Calculated properties

[HSEsol] double perovskite lanthanum magnesium titanate: calculated band gap = 5.0 eV